* trigonal Ge₂S₅Se₅Sn₃ in P3m1, trigonal: LDA (remark: doubtful: it relaxed to a cell whose proportions differ from the given one's by over 8%) E_f -0.4 eV atom⁻¹
* orthorhombic MgZn₂O₃ (magnesium zinc oxide) in Imm2, orthorhombic: SevenNet-l3i5 (machine-learned potential) E_f -1.8 eV atom⁻¹
* monoclinic Fe-Co-Pt-Ni compound Fe₃Co₃PtNi₅ in Pm, monoclinic, +1.2% strain applied along the [001] axis: EAM (force field) ΔE vs. the undeformed cell 0.546 meV atom⁻¹, uniaxial stress σ (positive in tension) 1.313 GPa
* cubic Br₃CsSn, uniaxial strain ∥ [110]: +2%, transverse dimensions constant: PET-OMat-S (machine-learned potential) (remark: without LO-TO splitting) maximum zone-center phonon frequency (no LO-TO splitting) 55 cm-1
* In₄S₂SeTe, 2D sheet, uniaxially strained in-plane by -2%, normal to a shortest lattice vector: HSE06@PBE calculated Eg^dir 2.210 eV
* orthorhombic BaCd₂S₃ (barium cadmium sulfide) in Cmmm, orthorhombic: PBEsol E_f -0.9 eV atom⁻¹
* hexagonal NiNbS₄ (nickel niobium sulfide) in P-6m2, hexagonal, ε_biax = -1.2% in the (0001) plane: vdW-DF-cx mean atomic volume 17 Å³ per atom
* monoclinic NaSb₂Se₄Tl in C2/m, monoclinic, +1% strain applied along the [001] axis: PBE ΔE vs. the undeformed cell 0.358 meV atom⁻¹, uniaxial stress σ (positive in tension) 0.397 GPa